Computed values

r2SCAN+rVV10 predicts that ZrCp(NMe2)3 adsorbed on fluorinated monoclinic HfO2(001), with 7.6 bridging F per nm² (undissociated, 0.95 molecules/nm²) (remark: one of several forms of this termination; the surface is metastable, as it has a lower form) has a shortest bond from adsorbate Zr to surface F of 2.42 Å, a shortest bond from adsorbate N to surface Hf of 2.23 Å, a shortest bond from adsorbate Zr to surface O of 2.28 Å, a largest change in Zr-N bond length on adsorption of 0.368 Å, a largest change in Zr-C bond length on adsorption of 0.061 Å and a largest change in C-N bond length on adsorption of 0.046 Å.